First-principles data

With PBE+D3(BJ), we obtain for a sheet of ordered GaSe$_{0.5}$S$_{0.5}$ (space group P$\bar{3}$m1, trigonal) (layer count 1) a cleaving energy of 0.30 J/m².

With revPBE, we obtain for a (100)-oriented LaFeSi surface (space group P4/nmm, tetragonal) (8.1 Å thick) (remark: doubtful) a mean density of states in a window of roughly ±0.2 eV centred on E$_{F}$ of 1.199 states/eV per atom.